DFT results

compound & space group & system & functional & result \\
\hline
Y₂Co₂Cu & Immm & (001) slab & r2SCAN & workfunction 2.60 eV \\
CaMg₁₁Al & C2/m & - & revTPSS & magnetization M 0.00 μB per atom \\